{"compound": "hexagonal LiAl2O6H6Br", "method": "r2SCAN+rVV10", "average partial charge on lithium by Bader partitioning [e]": 0.90, "average partial charge on aluminum by Bader partitioning [e]": 2.60, "average partial charge on oxygen by Bader partitioning [e]": -1.50, "average partial charge on hydrogen by Bader partitioning [e]": 0.61, "average partial charge on bromine by Bader partitioning [e]": -0.75}
{"compound": "orthorhombic Cu3Mg2Sc3", "space_group": "Immm", "method": "r2SCAN meta-GGA", "formation energy [eV per atom]": -0.16}
{"compound": "pentahydrite (MgSO4·5H2O)", "method": "r2SCAN+rVV10", "average partial charge on magnesium by Bader partitioning [e]": 1.78, "average partial charge on hydrogen by Bader partitioning [e]": 0.64, "average partial charge on sulfur by Bader partitioning [e]": 4.10, "average partial charge on oxygen by Bader partitioning [e]": -1.36}
{"compound": "orthorhombic Nb2TaSi6", "space_group": "C222", "method": "r2SCAN meta-GGA", "shear modulus [GPa]": 154, "E [GPa]": 363, "Poisson coefficient": 0.18, "crystallographic density Dx [g cm⁻³]": 6.81, "bulk modulus (K) [GPa]": 187, "AU": 0.05}
{"compound": "trigonal InGeAsS", "space_group": "P3m1", "method": "r2SCAN+rVV10 shifted to the HSE06 gap", "computed energy difference ΔE (absorption onset minus band gap) [eV]": 0.10, "direct optical absorption onset E_onset at 10 μm⁻¹ [eV]": 2.12, "α_dir(589 nm) [per μm]": 8.5, "maximum theoretical PV efficiency for a 0.5-micrometer-thick absorber (direct absorption only) [%]": 27.4}
{"compound": "monoclinic C6H2O2Br4", "space_group": "P21/c", "method": "r2SCAN+rVV10", "Bader volume averaged over C sites [Å^3]": 9.0, "Bader volume averaged over H sites [Å^3]": 1.8, "Bader volume averaged over O sites [Å^3]": 15.7, "Bader volume averaged over Br sites [Å^3]": 33.2}
{"compound": "monoclinic Zr4PTe4", "space_group": "C2/m", "method": "r2SCAN+rVV10", "CIELAB lightness": 74, "redness (a*)": -1, "b* (CIELAB color)": 7, "metric chroma C*ab": 7}
{"compound": "tetragonal Cu4YGe2", "space_group": "P42/mnm", "method": "r2SCAN meta-GGA", "Fermi-level DOS projected onto Y 4d orbitals (per eV per Y atom)": 0.58, "Fermi-level DOS projected onto Cu 3d orbitals (per eV per Cu atom)": 0.15, "Fermi-level DOS projected onto Ge 4s orbitals (per eV per Ge atom)": 0.035, "Fermi-level DOS projected onto Ge 4p orbitals (per eV per Ge atom)": 0.58}
{"compound": "monoclinic TlNa5F6", "space_group": "C2/m", "method": "r2SCAN meta-GGA", "E(VB) − E(VB−1) [eV]": 2.05}
{"compound": "orthorhombic ScLa3Te4", "space_group": "Cmmm", "method": "r2SCAN+rVV10", "atomic volume [A^3/atom]": 31.6}
{"compound": "hexagonal Nb4GeC2As", "space_group": "P-6m2", "method": "r2SCAN meta-GGA", "nearest-neighbour Nb–C distance [Å]": 2.22, "nearest-neighbour Nb–As distance [Å]": 2.66, "nearest-neighbour Nb–Ge distance [Å]": 2.71}
{"compound": "monoclinic MoAg2O2F4", "space_group": "C2/m", "method": "r2SCAN+rVV10 shifted to the HSE06 gap", "computed energy difference ΔE (absorption onset minus band gap) [eV]": 0.24, "direct optical absorption onset E_onset at 10 μm⁻¹ [eV]": 2.61, "α_dir(589 nm) [per μm]": 0.00, "maximum theoretical PV efficiency for a 0.5-micrometer-thick absorber (direct absorption only) [%]": 10.7}
{"compound": "tetragonal IrRhPuGe2", "space_group": "I-4m2", "method": "r2SCAN meta-GGA", "Fermi-level DOS projected onto Pu 6d orbitals (per eV per Pu atom)": 0.38, "Fermi-level DOS projected onto Pu 5f orbitals (per eV per Pu atom)": 1.23, "Fermi-level DOS projected onto Rh 4d orbitals (per eV per Rh atom)": 0.25, "Fermi-level DOS projected onto Ir 5d orbitals (per eV per Ir atom)": 0.25, "Fermi-level DOS projected onto Ge 4s orbitals (per eV per Ge atom)": 0.021, "Fermi-level DOS projected onto Ge 4p orbitals (per eV per Ge atom)": 0.16}
{"compound": "tetragonal MoWTa", "space_group": "I4mm", "method": "r2SCAN meta-GGA", "nearest-neighbour W–Mo distance [Å]": 2.73, "nearest-neighbour Ta–Mo distance [Å]": 2.79}
{"compound": "monoclinic TaOBrCl2", "space_group": "C2/m", "method": "r2SCAN+rVV10 shifted to the HSE06 gap", "index of refraction at 589 nm for light polarized 19° from the c-axis": 2.12, "index of refraction for b-polarized light (589 nm)": 2.16, "refractive index at 589 nm for light polarized at 12° to a": 2.30}
{"compound": "rhombohedral Mg3SeO6", "space_group": "R-3", "method": "r2SCAN meta-GGA", "hull distance [meV per atom]": 14, "cohesive energy (E_coh) [eV per atom]": 4.59, "crystallographic density Dx [g cm⁻³]": 4.04}
{"compound": "trigonal Ga2CrTi3C2", "space_group": "P3m1", "method": "r2SCAN meta-GGA", "Bader volume averaged over Ti sites [Å^3]": 9.5, "Bader volume averaged over Cr sites [Å^3]": 10.2, "Bader volume averaged over Ga sites [Å^3]": 20.6, "Bader volume averaged over C sites [Å^3]": 12.2}
{"compound": "rhombohedral Ni12GdB6", "space_group": "R-3m", "method": "r2SCAN meta-GGA", "EFG Vzz (Gd) [×10²¹ V/m²]": -4.83, "EFG asymmetry parameter η at the Gd site": 0.00, "magnitude of e²qQ/h at the Gd site [MHz]": 148, "frequency of the uppermost Gd NQR line [MHz]": 74.2, "EFG Vzz (B) [×10²¹ V/m²]": 0.59, "EFG asymmetry parameter η at the B site": 0.45}
{"compound": "trigonal GaRaAtO6", "space_group": "P312", "method": "HSE06 hybrid DFT", "computed smallest direct gap [eV]": 2.69, "computed band gap with SOC [eV]": 2.54, "computed minimum direct band gap with spin-orbit coupling [eV]": 2.66}
{"compound": "Li4Ni7O14", "space_group": "P-1", "method": "r2SCAN+U", "total magnetic moment per atom [μ_B/atom]": 0.00}
{"compound": "orthorhombic Ti2ZrN4", "space_group": "Cmcm", "method": "r2SCAN meta-GGA", "imaginary part of the interband dielectric function at 0.5 eV": 1.0, "imaginary part of the interband dielectric function at 0.75 eV": 4.0, "imaginary part of the interband dielectric function at 1 eV": 8.9, "imaginary part of the interband dielectric function at 1.25 eV": 7.0, "imaginary part of the interband dielectric function at 1.5 eV": 6.0, "imaginary part of the interband dielectric function at 2 eV": 4.0}
{"compound": "orthorhombic GaCu2DySr2O7", "space_group": "Ima2", "method": "r2SCAN meta-GGA", "me*[001] [m_0]": 0.70, "electron effective mass along the b axis [m_0]": 0.70, "me* along a [m_0]": 44}
{"compound": "BaAl2Si2", "space_group": "Pnma", "method": "r2SCAN meta-GGA", "density of states at the Fermi level [per eV per atom]": 0.071}
{"compound": "Ga4Bi", "space_group": "Imma", "method": "r2SCAN meta-GGA", "Fermi-level DOS projected onto Ga 4s orbitals (per eV per Ga atom)": 0.084, "Fermi-level DOS projected onto Ga 4p orbitals (per eV per Ga atom)": 0.22, "Fermi-level DOS projected onto Bi 6s orbitals (per eV per Bi atom)": 0.026, "Fermi-level DOS projected onto Bi 6p orbitals (per eV per Bi atom)": 0.46}
{"compound": "RbAgAu2S2", "space_group": "C2/m", "method": "r2SCAN+rVV10", "atomic volume [A^3/atom]": 26.3}
{"compound": "orthorhombic Ga4Pd2La", "space_group": "Pnma", "method": "r2SCAN meta-GGA", "plasma frequency [eV]": 4.05, "rms electron group velocity at EF [×10⁵ m/s]": 5.68, "ρλ [×10⁻¹⁶ Ω m²]": 17.9, "lowest Drude plasma frequency [eV]": 3.04, "ħω_p (max) [eV]": 5.38, "resistivity–mean free path product along the best axis [×10⁻¹⁶ Ω m²]": 10.7}
{"compound": "monoclinic Mg2VP3O11", "space_group": "P21/c", "method": "r2SCAN+U", "nearest-neighbour P–O distance [Å]": 1.49, "nearest-neighbour V–O distance [Å]": 1.94, "nearest-neighbour Mg–O distance [Å]": 1.95}
{"compound": "rhombohedral SnPb3Br8", "space_group": "R-3m", "method": "HSE06 hybrid DFT", "computed bandgap energy [eV]": 2.88}
{"compound": "rhombohedral Sn2Pd2MgLi2", "space_group": "R-3m", "method": "r2SCAN meta-GGA", "atomic volume [A^3/atom]": 17.1}
{"compound": "PtRuO4", "space_group": "Cmmm", "method": "r2SCAN meta-GGA", "ρλ along the worst axis [×10⁻¹⁶ Ω m²]": 638}
{"compound": "tetragonal Zn4Au3CuSr2", "space_group": "P-4m2", "method": "r2SCAN meta-GGA", "formation energy [eV per atom]": -0.46}
{"compound": "hexagonal AuLaO2", "space_group": "P63/mmc", "method": "r2SCAN meta-GGA", "average electron effective mass [m_0]": 0.51}